tetragonal SrAuCuGe₂ (space group I-4m2, no. 119), Si-on-Ge substitution (Si_Ge), 1 out of 10
functional: r²SCAN+SOC
remark: doubtful: it includes the strain energy of another functional's geometry
substitution energy: -0.06 eV

double perovskite MgLa₂IrO₆(0 1 0) surface, 11.2 Å thick
functional: hybrid DFT (HSE06)
largest spin moment on one atom: 0.556 μB

tetragonal Mn₂Fe₂Co₂GaAl (space group P-4m2, no. 115), neutral missing Mn atom (v_Mn) (site 2 of 2), 32-atom cell, chemical potentials of the pure elements
functional: DFT (PBEsol)
remark: doubtful
formation energy: 2.82 eV

monoclinic Mg₂AgInS₄ (space group Cm, no. 8), neutral missing Mg atom (v_Mg) (site 2 of 2), 32-atom cell, chemical potentials of the pure elements
functional: DFT (r2SCAN)
formation energy: 5.23 eV

InGa₄Bi, (11-20) thin film, roughly 7 Å in thickness, outermost Ga sites occupied by Ge
functional: DFT (r2SCAN)
density of states within about 0.2 eV of the Fermi level: 0.451 states/eV per atom

MoPd3 (space group R-3m), (11-20) surface, 5.5 Å film
functional: MEAM (force field)
surface energy: 1.95 J/m²

tetragonal Y₂HfP₃(0 0 1) surface (space group I4/mmm, no. 139), 16.3 Å thick
functional: HSE03
work function: 2.96 eV

NbPt (space group Pmma), (100) surface, 9.2 Å film
functional: DFT (r2SCAN)
work function: 4.69 eV

monoclinic Zn₅Hg₃Se₄Te₄ (space group Cm, no. 8)
functional: DFT (r2SCAN)
volume: 28.0 Å³ per atom

AgCuAl2Te4 (space group I-42m)
functional: DFT (PBEsol)
elastic Debye temperature: 213.6 K

monoclinic La₅P₄Sb(1 0 0) surface (space group C2/m, no. 12), 18.6 Å thick
functional: OFR2
work function: 2.75 eV

tetragonal Pd₂NiZn (space group P4/mmm, no. 123), neutral Zn-on-Pd antisite defect (Zn_Pd), 32-atom cell, chemical potentials of the pure elements
functional: DFT (r2SCAN)
formation energy: 0.23 eV